First-principles data

1. antipolar orthorhombic (Pbca) ZrO2 with Ba on 6.25% of the cation sites and Ta on 12.5% of the cation sites, stress-free, one quasi-random Zr26Ta4Ba2O64 cell: r²SCAN+rVV10 average Bader charge of Ta 3.02 e, average Bader charge of Zr 2.68 e, average Bader charge of Ba 1.54 e, average Bader charge of O -1.33 e
2. (Sr, Ta) co-doped monoclinic Hf₀.₅Zr₀.₅O₂ (P21/c) with 3.12% Sr and 6.25% Ta on the cation sites, 0 GPa, Zr₁₅Hf₁₄Ta₂SrO₆₄ quasirandom supercell, single configuration: r²SCAN+rVV10 average Bader charge of Ta 3.04 e, average Bader charge of Hf 2.72 e, average Bader charge of Zr 2.68 e, average Bader charge of Sr 1.58 e, average Bader charge of O -1.34 e